When a pair made of a substitutional germanium impurity at the silicon site and the hydrogen interstitial (Ge$_{\mathrm{Si}}$–H$_{\mathrm{i}}$) in low quartz (SiO$_2$) (charge +1, C1 symmetry, local vibrational mode: the highest of 2, mainly a stretch of O-H) is calculated with r2SCAN (remark: rough, as the stretch pulls hard on its neighbours), the harmonic wavenumber is 3233 cm-1, the harmonic wavenumber (72-site cell, one k-point) is 3381 cm-1, the harmonic wavenumber (D in place of the defect's H) is 2359 cm-1 and the harmonic wavenumber (¹⁸O in place of ¹⁶O at an O 0.99 Å from the defect's H) is 3222 cm-1.
When the band of the N-H stretch of hydrogen-bonded NH bonded to two Si (one mode per cell) at the reacting site after the step N-HfCl3* + NH3 → N-HfCl2(NH2)* + HCl (earlier: HfCl4 binds at N-H and loses Cl as HCl) on β-Si$_3$N$_4$(0001) with surface densities of 6.0 nm⁻² for NH$_2$ and 6.0 nm⁻² for NH (slab model with a cell area of 1.5 nm²) is calculated with rev-vdW-DF2 (remark: such values missed their lab check in r2SCAN+rVV10; the product may have lower forms), the harmonic wavenumber is 2966 cm-1.
When Al on Hf's site next to interstitial H in HfO2 (Pca21) (charge -2, C1 symmetry, local vibrational mode: the 2nd highest of 3) is calculated with RPBE at r2SCAN's lattice, the harmonic wavenumber (96-site cell, one k-point) is 1180 cm-1.
When a pair made of a carbon-on-silicon antisite and the oxygen interstitial (C$_{\mathrm{Si}}$–O$_{\mathrm{i}}$) in 4H-SiC (P6$_3$mc) (4H polytype, charge 0, C1 symmetry, local vibrational mode: the highest of 6, an asymmetric C-O-Si stretch) is calculated with HSE06 at r2SCAN's lattice, the harmonic wavenumber is 1273 cm-1.
We ran HSE06 on the carbon interstitial (C$_{\mathrm{i}}$) in Ge (at the measured lattice, charge 0, Cs symmetry, local vibrational mode: the 3rd highest of 3) (remark: the ground state's spin is unsure) and found that its harmonic wavenumber (64-site cell, one k-point) is 320 cm-1.
When a pair made of substitutional boron and the oxygen interstitial (B$_{\mathrm{Si}}$–O$_{\mathrm{i}}$) in Si (charge -1, C1 but nearly Cs symmetry, local vibrational mode: the highest of 5, an asymmetric Si-O-Si stretch) is calculated with PBEsol at r2SCAN's lattice, the harmonic wavenumber (64-site cell, one k-point) is 1073 cm-1.
When the band of the umbrella of CH3 bonded to C (one mode per cell) at the reacting site after the step EtSH → SEt* + H* (EtSH dissociates at a bond to H) on clean Cu(111) surface (slab model with a cell area of 0.9 nm²) is calculated with r2SCAN+rVV10 (remark: such values missed their lab check in r2SCAN+rVV10; the product may have lower forms), the harmonic wavenumber is 1386 cm-1.
When C on O's site next to Si on Zr's site in monoclinic ZrO2 (P21/c) (charge +4, at a 3-fold site of O, C1 symmetry, local vibrational mode: the highest of 3, mainly a stretch of O-C) is calculated with r2SCAN (remark: its lab check passed, but had no case like this), the harmonic wavenumber is 1524 cm-1, the harmonic wavenumber (¹³C in place of ¹²C at the defect's C) is 1487 cm-1 and the harmonic wavenumber (¹⁸O in place of ¹⁶O at an O 1.26 Å from the defect's C) is 1493 cm-1.
When a pair made of a substitutional carbon impurity at the aluminum site and a missing aluminum atom (C$_{\mathrm{Al}}$–v$_{\mathrm{Al}}$) in corundum (Al$_2$O$_3$) (charge -3, C3 symmetry, local vibrational mode: the highest of 2, 2-fold degenerate) is calculated with r2SCAN (remark: its lab check passed, but had no case like this), the harmonic wavenumber is 1133 cm-1, the harmonic wavenumber (from the fewer displacements used to compare functionals) is 1135 cm-1 and the harmonic wavenumber (¹³C in place of ¹²C at the defect's C) is 1102 cm-1.
When the band of the rock of CH3 bonded to Si (the lower in wavenumber of 2 such; 2 modes per cell) at the reacting site after the step C-H* + SiMe3(NMe2) → C-SiMe3* + HNMe2 on H-passivated diamond(111) with a single H on each top-layer C (slab model with a cell area of 0.9 nm²) is calculated with rev-vdW-DF2 (remark: the product may have lower forms), the harmonic wavenumber (intensity-weighted mean) is 759 cm-1.
When the band of the antisymmetric Mo-F stretch of F bonded to Mo and Ru (one mode per cell) at the reacting site after the step MoF6 → MoF5* + F* on clean Ru(0001) surface (slab model with a cell area of 1.0 nm²) is calculated with r2SCAN+rVV10 (remark: such values missed their lab check in r2SCAN+rVV10; the product may have lower forms), the harmonic wavenumber is 458 cm-1.
We ran r2SCAN on a substitutional boron impurity at the gallium site (B$_{\mathrm{Ga}}$) in GaN (charge 0, C3v symmetry, local vibrational mode: the 2nd highest of 4, degenerate) (remark: may lie within the host's longitudinal optical band) and found that its harmonic wavenumber is 759 cm-1 and its harmonic wavenumber (¹⁰B in place of ¹¹B at the defect's B) is 773 cm-1.